Q: What does r²SCAN on r²SCAN+rVV10 geometries give for a surface Mo atom (bonded to 2 O and 10 Mo, and to O of the adsorbate; 1.1 Å below the adsorbate-free surface's top heavy atom) beside intact adsorbed acetic acid on Mo(110), with half a layer of O in threefold hollows (2×1) (coverage 0.89 per nm²)?
A: The Bader effective charge of molybdenum in the ground state is 0.76 e and the Q_Bader of Mo (final state, incl. core-hole charge) is 0.29 e.